Calculated properties

monoclinic SnGe2O6 [C2/c, No. 15], (001) facet, slab thickness = 8.0 Å; PBE (remark: doubtful: it includes the strain energy of another functional's geometry); γ_surf 1.23 J m⁻²
NiAu [P4/mmm]; PBE; formation energy per atom 0.09 eV atom⁻¹
monoclinic Re2S3Se [Pm, No. 6], point defect Bi(Se), site fraction 1/4; revTPSS; average DOS within approximately ±0.4 eV of the Fermi level 0.305 states/eV per atom
monoclinic In3AlGa2S3Se3 [Cm, No. 8], two-dimensional (2D) nanosheet, 1-layer slab; PBE+D3(BJ); formation energy per atom -0.52 eV atom⁻¹
Cu3NiZn4 [I4/mmm]; PET-OMat-S (machine-learned potential); formation energy per atom -0.13 eV atom⁻¹
rhombohedral Ta-Mo compound TaMo [R-3m, No. 166], neutral point defect V(Mo) (next to 6 Mo and 2 Ta), 32-atom supercell, Ta-rich conditions; rev-vdW-DF2 (remark: doubtful: it includes the strain energy of another functional's geometry); E_form 4.01 eV
α-TiNBr [Pmmn], sheet, 1 layer; PBEsol; calculated minimum direct band gap 0.556 eV
WSeTe, point defect P(Se) in a sheet, site fraction 1/12; PBE (remark: doubtful); conduction band minimum below the vacuum level 4.86 eV
orthorhombic In4GaP5 (indium gallium phosphide) [Imm2, No. 44]; PBEsol; bulk modulus B 70 GPa
NbTiO4 [Cmmm], (010) surface, 3.4 Å film; r2SCAN; work function φ 5.28 eV
orthorhombic GeSi4 [Imma, No. 74], point defect In(Ge), site fraction 1/6; PBE; substitutional energy 1.34 eV
hexagonal BiTeCl [P63mc, No. 186], point defect Se(Cl), site fraction 1/8; PBE+D3(BJ); lattice parameter a 4.232 Å; unit-cell parameter c 12.43 Å; average distance from the dopant site to its 3 nearest neighbors 2.952 Å; change in average atomic volume -0.799 %